Formula & Space group & Theory & Result \\
\hline
LaAu2Si2 & I4/mmm & r2SCAN & resistivity at 300 K (a) 19 μΩ cm; resistivity at 300 K (c) 16 μΩ cm \\
SrPdCd$_2$ & Cmcm, no. 63 & r2SCAN & resistivity at 300 K (a) 22 μΩ cm; resistivity at 300 K (b) 35 μΩ cm; resistivity at 300 K (c) 16 μΩ cm \\
HoCo2Si2 & I4/mmm & r2SCAN & resistivity at 300 K (a) 17 μΩ cm; resistivity at 300 K (c) 8.3 μΩ cm \\
Ir3Cu & R-3m & r2SCAN & resistivity at 300 K (a) 6.2 μΩ cm; resistivity at 300 K (c) 8.0 μΩ cm \\
LaNiC2 & Amm2 & r2SCAN & resistivity at 300 K (a) 60 μΩ cm; resistivity at 300 K (b) 84 μΩ cm; resistivity at 300 K (c) 110 μΩ cm \\
YIr$_3$B$_2$ & P6/mmm, no. 191 & PBEsol+SOC & resistivity at 300 K (a) 97 μΩ cm; resistivity at 300 K (c) 26 μΩ cm \\
YB$_2$C$_2$ & P4/mbm, no. 127 & r2SCAN & resistivity at 300 K (a) 17 μΩ cm; resistivity at 300 K (c) 17 μΩ cm \\
chromium tetraboride & Pnnm, no. 58 & r2SCAN & resistivity at 300 K (a) 11 μΩ cm; resistivity at 300 K (b) 13 μΩ cm; resistivity at 300 K (c) 48 μΩ cm \\
ThAu$_2$Al$_2$ & P4/nmm, no. 129 & r2SCAN & resistivity at 300 K (a) 16 μΩ cm; resistivity at 300 K (c) 32 μΩ cm \\
LaPd2Ge2 & I4/mmm & r2SCAN & resistivity at 300 K (a) 42 μΩ cm; resistivity at 300 K (c) 17 μΩ cm \\
LaCuSn & P63/mmc & r2SCAN & resistivity at 300 K (a) 25 μΩ cm; resistivity at 300 K (c) 98 μΩ cm \\
divanadium phosphide & Pnma, no. 62 & r2SCAN & resistivity at 300 K (a) 39 μΩ cm; resistivity at 300 K (b) 54 μΩ cm; resistivity at 300 K (c) 52 μΩ cm \\
PrNiGe$_2$ & Cmcm, no. 63 & r2SCAN & resistivity at 300 K (a) 21 μΩ cm; resistivity at 300 K (b) 37 μΩ cm; resistivity at 300 K (c) 20 μΩ cm \\
LaNiZn & P$\bar{6}$2m, no. 189 & r2SCAN & resistivity at 300 K (a) 92 μΩ cm; resistivity at 300 K (c) 53 μΩ cm \\
Sr$_2$CuGe$_3$ & Fmmm, no. 69 & r2SCAN & resistivity at 300 K (a) 45 μΩ cm; resistivity at 300 K (b) 100 μΩ cm; resistivity at 300 K (c) 45 μΩ cm \\
Fe$_7$Al & I4/mmm, no. 139 & PBEsol & resistivity at 300 K (a) 41 μΩ cm; resistivity at 300 K (c) 72 μΩ cm \\
Ba$_2$Sb & I4/mmm, no. 139 & r2SCAN & resistivity at 300 K (a) 77 μΩ cm; resistivity at 300 K (c) 1100 μΩ cm \\
YPt$_5$Al$_2$ & I4/mmm, no. 139 & PBEsol+SOC & resistivity at 300 K (a) 14 μΩ cm; resistivity at 300 K (c) 11 μΩ cm \\
Ti$_5$P$_3$ & Pnma, no. 62 & PBEsol & resistivity at 300 K (a) 230 μΩ cm; resistivity at 300 K (b) 150 μΩ cm; resistivity at 300 K (c) 190 μΩ cm \\
SrRu2As2 & I4/mmm & r2SCAN & resistivity at 300 K (a) 37 μΩ cm; resistivity at 300 K (c) 33 μΩ cm \\
HfAsS & Immm, no. 71 & PBEsol+SOC & resistivity at 300 K (a) 35 μΩ cm; resistivity at 300 K (b) 220 μΩ cm; resistivity at 300 K (c) 250 μΩ cm \\
chromium arsenide & P6$_3$/mmc, no. 194 & PBEsol & resistivity at 300 K (a) 57 μΩ cm; resistivity at 300 K (c) 51 μΩ cm \\
Sr$_2$Pb$_3$ & P4/mbm, no. 127 & PBEsol+SOC & resistivity at 300 K (a) 82 μΩ cm; resistivity at 300 K (c) 94 μΩ cm \\
LaRh$_2$Zn$_4$ & P4$_2$/mnm, no. 136 & r2SCAN & resistivity at 300 K (a) 24 μΩ cm; resistivity at 300 K (c) 16 μΩ cm \\
TaNi$_2$ & I4/mmm, no. 139 & PBEsol+SOC & resistivity at 300 K (a) 18 μΩ cm; resistivity at 300 K (c) 21 μΩ cm \\
CaGaSn & P6$_3$/mmc, no. 194 & PBEsol+SOC & resistivity at 300 K (a) 39 μΩ cm; resistivity at 300 K (c) 49 μΩ cm \\
AgTi$_3$S$_6$ & P$\bar{3}$1c, no. 163 & r2SCAN & resistivity at 300 K (a) 76 μΩ cm; resistivity at 300 K (c) 270 μΩ cm \\
NdNi2As2 & P4/nmm & r2SCAN & resistivity at 300 K (a) 27 μΩ cm; resistivity at 300 K (c) 36 μΩ cm \\
Pt$_2$Ge & I4/mmm, no. 139 & PBEsol+SOC & resistivity at 300 K (a) 7.9 μΩ cm; resistivity at 300 K (c) 5.7 μΩ cm \\
BaPdSn$_3$ & I4mm, no. 107 & PBEsol+SOC & resistivity at 300 K (a) 18 μΩ cm; resistivity at 300 K (c) 27 μΩ cm \\
Sc$_3$MgRu$_2$ & P4/mmm, no. 123 & r2SCAN & resistivity at 300 K (a) 13 μΩ cm; resistivity at 300 K (c) 11 μΩ cm \\
Co$_8$Ir & I4/mmm, no. 139 & PBEsol & resistivity at 300 K (a) 8.4 μΩ cm; resistivity at 300 K (c) 8.2 μΩ cm \\